DFT results

monoclinic HfO2 in P21/c, interstitial Ti, net spin 0 μB at charge 0 and 1 μB at charge -1 by DD-r2SCAN (remark: the spin is unsure) → mass-weighted displacement ΔQ between the charge states (0/-1) 4.47 amu^½ Å, largest displacement of an atom between the charge states (0/-1) 0.47 Å